Formula  Symmetry  Theory  Birefringence  Refractive index (RI)
AuScO2  R-3m, No. 166  HSE06, of the electrons alone, at long wavelengths  0.262  2.426